First-principles data

formula & case & functional & remark & E(0/-2) − EV, with EV of amorphous InGaZnO₄ [eV] \\
\hline
O interstitial at the a-SiO₂/a-InGaZnO₄ interface, structural model 2 & defect bonded to 2 In and 1 Zn at q = +2 and to 2 In and 1 Zn at q = -2, located in amorphous InGaZnO₄ 4.0 Å from interface 2 & TASK & one site in one model; the glass itself may hold the carrier; the defect moves or rebonds away from this site; not converged with the cell's size; the same calculation in HSE06 missed its lab check & 0.79 \\